DFT results

| crystal | system | theory | remark | result |
|---|---|---|---|---|
| clean Si(001)-2×1 | reaction In(CH3)3(g) → In(CH3)2* + CH3* (dissociative adsorption; the two halves go to the two atoms of one dimer) at whichever two nearby dimer atoms give the lowest path (bare Si and bare Si), 2.36 nm² cell | RPBE//r2SCAN+rVV10 | not checked against measurements | adsorption energy before reaction (negative if bound) 0.03 eV |
| α-cristobalite SiO₂(101) terminated by 4.9 non-geminal single silanol groups per nm² | reaction O-AlEt2* + O3 → O-AlEt(CH2CH2-OOOH)* (oxidant's insertion; following O-H* + AlEt3 → O-AlEt2* + C2H6; the grafted Al is bonded to one O and one OH of the surface), lateral cell area of 1.63 nm² | rev-vdW-DF2//r2SCAN+rVV10 | not checked against measurements; a structure isn't fully relaxed; an electron probably moves on adsorption; its electronic state is in doubt; the surface has already gained unpaired spins | adsorption energy before reaction (negative if bound) -1.26 eV |
| adsorbate-free β-Ga₂O₃(010) | etch step PF3(g) → F (on 2 Ga) + PF2 (on 1 Ga and 1 O), with the surface's Ga-O parted (PF3 breaking its P-F bond), 1.37 nm² slab model | RPBE//r2SCAN+rVV10 | not checked against measurements; the adsorbed state is a chemically bound adduct; the path starts from an adduct; the surface is metastable, as it has a lower form | adsorption energy before reaction (negative if bound) -0.10 eV |
| β-Si₃N₄(0001) slab with 6.0 NH₂ and 6.0 NH surface sites per nm² | reaction N-AlEt2* + N2H4 → N-AlEt(NHNH2)* + C2H6 (co-reactant's ligand exchange; following N-H* + AlEt3 → N-AlEt2* + C2H6; the grafted Al is bonded to one N and two NH2 of the surface), lateral cell size 1.50 nm² | HSE06-D3(BJ)//r2SCAN+rVV10 | not checked against measurements | adsorption energy before reaction (negative if bound) -0.51 eV; reaction energy (from the separated reactants to the separated products) -0.87 eV; reaction energy (from the separated reactants to the separated products, at the best site found) -1.41 eV; reaction energy (from the separated reactants to the adsorbed products, before desorption) -1.12 eV; desorption energy of the gaseous product 0.25 eV |